We ran r²SCAN+rVV10 on a shorted FeCAP made of (111)-oriented Pca21 Hf$_{0.5}$Zr$_{0.5}$O$_{2}$ and Ru(0001) electrodes (6 cation planes thick, ordered alloy, hcp Ru strained to fit the film, abrupt single-domain model, polarization counted from cubic fluorite, with Ge in place of all the outermost cations at its top interface, polarized toward the top interface) (remark: not checked against measurements; the film became distorted at an interface) and found that its P$_{z}$(film center)/P$_{z}$(bulk) is 113 %.
When a shorted FeCAP made of (001)-oriented Pca21 Hf$_{0.5}$Zr$_{0.5}$O$_{2}$ and Cr(110) electrodes (single-domain cation-ordered film of 8 cation layers, sharp interfaces, bcc Cr electrodes strained to the film lattice, P relative to cubic fluorite) is calculated with r²SCAN+rVV10 (remark: not checked against measurements; the electrode is strained by up to 5.4%), the P$_{z}$(film center)/P$_{z}$(bulk) is 104 %.
We ran r²SCAN+rVV10 on a short-circuited Pt(001)/BaTiO$_{3}$(001)/Pt(001) capacitor with a tetragonal P4mm film (17 cation layers with BaO termination, fcc Pt coherently strained to the film in-plane, ideal abrupt interfaces, single domain, full Pb substitution of the outermost cation plane at the top interface, polarization directed toward the bottom interface) (remark: not checked against measurements) and found that its P$_{z}$(film center)/P$_{z}$(bulk) is 108 %.